Computed values

## the third transition state in the aqueous cleavage of the Si-N bond of Si(NHSiH3)2(NH2)-NHSiH3 (a cluster model of silicon nitride) by OH⁻ with N(CH3)4⁺, 3 further explicit waters, etchant at 1 mol/L, its parts already together, associative path; at this point: Si-N breaks
B3LYP-D4/C-PCM results
Si-N distance (bond to the leaving group): 2.360 Å
magnitude of the imaginary frequency: 70 cm-1

## AlN(0001), with NH2 on three in four of the top Al atoms and NH3 on the rest, band of the wag of NH2 bonded to Al (mixed with the rock of NH2 bonded to Al; Al-N stretch of NH2 bonded to Al; the highest in wavenumber of 4 such; one mode per cell), 1.0 nm² cell
r²SCAN+rVV10 results
remark: the slab has an unscreened polarization field
harmonic wavenumber: 753 cm-1